Computed values

Q: What does HSE06-D3(BJ)//r2SCAN+rVV10 with a ωB97M-V cluster correction give for the reaction O-H* + O-Sn(OMe)3* → (O)2Sn(OMe)2* + MeOH (later ligand exchange; following O-H* + Sn(OMe)4 → O-Sn(OMe)3* + MeOH; the grafted Sn is bonded to one O and one OH of the surface) on OH-terminated amorphous SiO₂ (4.1 OH nm⁻²) (1.45 nm² cell) (remark: not checked against measurements; one patch of a glass that a learned potential made)?
A: The reaction energy ΔE with the products at infinite separation is 0.74 eV, the E_adsorbed products − E_reactants, before desorption is -0.08 eV and the desorption energy of the gaseous byproduct is 0.82 eV.

Q: What does RPBE//rev-vdW-DF2 give for the reaction CH3OH* → CH3* + OH* on Ir(211) precovered with 1.6 hfac per nm² (1.82 nm² cell, hfac: hexafluoroacetylacetonate) (remark: not checked against measurements)?
A: The reaction energy E_rxn, non-interacting separate adsorbates is -0.52 eV.

Task: estimate the optB88-vdW//rev-vdW-DF2 result for AlH₃F(ads) → AlH₃(ads) + F(ads) on RuAl(110) with mixed Al/Ru termination (remark: this method puts whole depositions too far uphill).
Answer: reaction energy E_rxn, non-interacting separate adsorbates 0.56 eV

Q: What does rev-vdW-DF2 on r2SCAN+rVV10 geometries give for the reaction Ge-S + H2 → Ge-H + H-S of one molecule with one Ge-S bond in vitreous GeS₂ (at one 2.33 Å bond picked for a low transition state, with the attacked Ge bonded to 4 S, and the leaving S to 3 Ge at angles of 76° and 81° to the bond) (remark: the same calculation in r2SCAN+rVV10 missed its lab check on reaction energies; a learned potential made the glass)?
A: The net reaction energy E_rxn (reference: molecule in vacuum and empty glass matrix, negative values favorable) is -0.20 eV.

Q: What does optB88-vdW//rev-vdW-DF2 give for the reaction Ni(CH2CHCH2)(Cp)* + H* → Ni(Cp)* + CH3CHCH2* on Ni/Si-terminated NiSi(010) (axes b < a < c) (remark: this method puts whole depositions too far uphill)?
A: The reaction energy E_rxn, non-interacting separate adsorbates is -1.75 eV.

Task: estimate the rev-vdW-DF2 on r2SCAN+rVV10 geometries result for the reaction Si-CH3 + HBr → Si-Br + CH4 of one molecule with one Si-CH3 bond in a-SiC:H with 42 at.% H (modeled as Si₄₀C₄₄H₆₀) (mean over 3 typical bonds) (remark: the same calculation in r2SCAN+rVV10 missed its lab check on reaction energies; the glass is a bond-switching model).
Answer: net reaction energy (zero at infinitely separated molecule and glass, byproduct evolved as free gas, exothermic negative) -1.22 eV

Q: What does RPBE//r2SCAN+rVV10 give for the reaction Ti(NMe2)3* → Ti(NMe2)2* + NMe2* (further dissociation; following Ti(NMe2)4 → Ti(NMe2)3* + NMe2*; the grafted Ti is bonded to three Cu of the surface) on Cu(111) surface, no adsorbates or surface termination groups (0.88 nm² cell) (remark: not checked against measurements)?
A: The E_rxn is 2.02 eV.

Q: What does rev-vdW-DF2 give for the surface reaction between PtF₆* and Si(CH₃)₃* giving PtF₅* and SiF(CH₃)₃* on platinum (111) (remark: this method puts whole depositions too far uphill)?
A: The reaction energy E_rxn, non-interacting separate adsorbates is -1.30 eV.